| compound | method | remark | distance of closest approach between Ta atoms [Å] |
|---|---|---|---|
| Σ97 (5 5 12)[1-10] symmetric tilt grain boundary in bcc Ta | r²SCAN | may depend on the cell's size | 2.52 |